Simulation summary

We ran r2SCAN ΔSCF on an In atom (neighbours O at 2.12, 2.14, 2.15, 2.18, 2.30 and 2.33 Å; nearest metal Zn at 2.93 Å; 3.96 Å from the defect) at an O vacancy (charge +2; the missing O was bonded to 4 In; nearest metals In at 2.1 Å, In at 2.2 Å, In at 2.5 Å, In at 2.7 Å and In at 3.0 Å) in amorphous 10:1:1 indium-gallium-zinc oxide (remark: not checked against measurements; a learned potential made the glass; includes a lasting rearrangement of the glass; without the cell's charged background, about 0.2 eV higher per unit of positive charge) and found that its ΔEB(In 3d) with respect to the pristine-film In average is -0.19 eV.

When a C atom (bonded to 3 C and Hf; one of 2 alike) of intact adsorbed Hf(MeCp)2Me(OMe) on 0.25 ML O(hcp)/Ru(0001)-(2×2) (coverage = 0.57/nm2) is calculated with RPBE ΔSCF on r2SCAN+rVV10 geometries (remark: its lab check passed, but had no case like this; at best metastable, as a reacted form is lower), the EB(C 1s) (EF = 0, calibrated to one experimental line) is 284.65 eV.

We ran DD-r2SCAN on a substitutional As dopant adjacent to a substitutional Bi dopant (AsGe–BiGe) in Ge-I (overall spin moment 0 μB when the defect charge is +2, 1 μB when it is +1) (remark: one charge is never the lowest (negative U); the pair isn't bound at some charges; from an extrapolated curve; such values missed their lab check) and found that its Franck–Condon energy EFC in final charge state +1, from the ground-state geometry of initial charge state +2 is 0.08 eV and its Huang–Rhys factor S for relaxation in charge state +1 from the geometry of charge state +2 is 8.4.

We ran HSE06 on a F substitutional on C adjacent to a Sc substitutional on Si (FC–ScSi) in 4H-SiC (ground-state structure at each charge state q) (remark: a charge isn't stable at this strain; not checked against measurements) and found that its formation energy at -2% (001) biaxial strain relative to the unstrained crystal, charge state +1, Fermi level at the valence band maximum is 643 meV.